At the r2SCAN level, Pd4PtInP (P4/mmm) shows a calculated density of 11.68 g cm⁻³, an E_hull (compound itself excluded from the hull) of -1 meV per atom, a cohesive energy of 4.57 eV/atom and a Fermi-level density of states of 0.16 per eV per atom.
According to HSE06, LiBH₄ (lithium tetrahydridoborate) (#9) has a theoretical minimum direct band gap of 8.37 eV.
At the r2SCAN level, AlBe₃AgS₅ (#156) shows a volume of 16 Å3/atom.
According to HSE06, Sn3F8 (P21/c) has a theoretical bandgap of 4.5 eV.
According to r2SCAN+rVV10, MnCs₂Cl₆ (#225) has a calculated density of 3.45 g cm⁻³, an E_hull (compound itself excluded from the hull) of -79 meV per atom and a cohesive energy of 3.29 eV/atom.
According to r2SCAN, LaSrBr₅ (#14) has an E_f of -2.3 eV/atom.
At the r2SCAN+rVV10 level, LiPb2InSe4 (C2/m) shows a static dielectric constant κ of 46.
At the HSE06 level, IrTl₂LiCl₆ (#164) shows a theoretical minimum direct band gap of 3.38 eV.
At the r2SCAN level, Hg₂S₃O₁₀ (#13) shows a calculated density of 4.58 g cm⁻³, an E_hull (compound itself excluded from the hull) of 23 meV per atom and a cohesive energy of 3.64 eV/atom.
According to r2SCAN, Na₃PO₄ (sodium orthophosphate) (#11) has a high-frequency relative permittivity of 2.19, a minimum optical vibrational frequency of 62 1/cm, a highest Γ-point phonon frequency including LO–TO splitting of 1117 1/cm and a 1/ε∞ − 1/ε_0 of 0.282.
According to r2SCAN+rVV10, ordered Ta₀.₅Nb₀.₅Te₂ (#10) has a transport spin polarization (negative if minority spins dominate) of -18 %, an rms group velocity of electrons at the Fermi energy of 4.54 10⁵ m/s, a smallest principal plasma frequency of 2.27 eV, a ρ0λ of 18.8 10⁻¹⁶ Ω m², a minimum ρλ over the transport axes of 14.8 10⁻¹⁶ Ω m² and a ρλ figure of merit along the least favorable axis of 38.7 10⁻¹⁶ Ω m².
According to r2SCAN, KBO₂ (potassium metaborate) (#227) has a net magnetization of 0.0 μ_B/atom.
According to r2SCAN+rVV10, harmonic, TlICl (#139) has a min ω_opt(Γ) (r2SCAN, < 0 if imaginary) of 24 1/cm, a highest optical phonon frequency at the Gamma point calculated with r2SCAN without LO/TO splitting of 188 1/cm, a lowest wavenumber of the cell-doubling phonons calculated with r2SCAN (negative if imaginary) of 5 1/cm, a largest-magnitude imaginary frequency in the r2SCAN phonon spectrum (shown as negative, 0 if none) of 0 1/cm, an upper limit of the r2SCAN phonon spectrum of 204 1/cm and an average phonon frequency (r2SCAN) of 78 1/cm.
At the PBEsol level, Zr2ZnGa3Al2 (I4mm) shows a volume of 17 Å3/atom.
At the HSE06+D3 level, InTeI (#14) shows a net magnetization of 0.0 μ_B/atom.
According to linear response in PBEsol, Hf4MoPd (P4/mmm) has an electron-phonon mass enhancement parameter λ of 1.01.
At the Boltzmann equation in PET-MAD, on a structure that the potential relaxed and DFT didn't level, Hg2GeS4 (P-42m) (temperature: 300) shows a coherence (tunnelling) conductivity normalised to total κL at 300 K (BTE, MLIP force constants) of 7 %, a relative weight of the four-phonon channel in the scattering of phonons that carry heat, from MLIP-based Boltzmann transport at 300 K of 20 % and a MFP below which phonons contribute 50% of κ_lat at 300 K (ML potential, BTE) of 40.8 nm.
At the PBE level, Pd₄CsP₂ (#65) shows a volume of 22 Å3/atom.
At the r2SCAN+rVV10 level, PbBr2 (Pnnm) shows a net magnetization of 0.0 μ_B/atom.
According to r2SCAN+rVV10, Li₄NH (lithium nitride hydride) (#88) has a net magnetization of 0.0 μ_B/atom.
According to r2SCAN, TiLuO₃Cl (#12) has a net magnetization of 0.0 μ_B/atom.
At the HSE06 level, Pt₃PdS₄ (#65) shows a theoretical bandgap of 1.3 eV.
At the PBE level, TiNi2Be (Fm-3m) shows a net magnetization of 0.0 μ_B/atom.
According to isotropic Eliashberg theory in PBEsol, SrCu2 (I41/amd) has a superconducting critical temperature Tc from the isotropic Eliashberg equations of 0.0 K.